Computed values

## 4H-SiC(0001) with a HfSn overlayer
r2SCAN results
interface energy E$_{int}$: 1.30 J m-2